With DFT-PBEsol, we obtain for the (001) surface of CoNi2 (space group I41/amd) (10.3 Å film) an E_vac − EF of 4.93 eV.
With PBEsol+SOC, we obtain for YFeB (1 0 0) (space group #129) (7.0 Å thick film) an E_vac − EF of 3.80 eV.
With vdW-DF-cx, we obtain for TaNb₂W₃ (1 0 1) (space group #123) (12.2 Å thick film) an E_vac − EF of 3.98 eV.
Calculations on the (100) surface of Ti5Zn2Al (space group I4/mmm) (5.9 Å film) with DFT-PBEsol yield an E_vac − EF of 3.91 eV.